{"compound": "VTiPb₂O₆ (001) surface", "space_group": "Ima2", "method": "r2SCAN+U", "γ_surf [J m-2]": 0.56}
{"compound": "Cs₄Sr₄As₃O₁₂B", "space_group": "R3", "method": "r2SCAN meta-GGA", "magnetic moment [μ_B/atom]": 0.00}